First-principles data

PBEsol gives a freestanding sheet of MgO8Sn6Zn a mixing enthalpy ΔH_mix with respect to MgSn3O4 and ZnSn3O4 in the same 2D structure of 0.297 meV/atom.